Crystal  Case  Functional  Remark  Standard Gibbs energy change at 25 °C [kJ/mol]
aqueous conversion of [Cu(CHO2)(H2O)5]⁺ (octahedral, doublet, ligand bound by 1 carboxyl O) to [Cu(CHO2)(H2O)3]⁺ (square planar, doublet, ligand bound by 1 carboxyl O)  balanced by liquid water; ligand, in any protonation state: formate  LC-ωPBE-D3(BJ)/SMD//B3LYP-D4 with no outer waters  not checked against measurements  3.1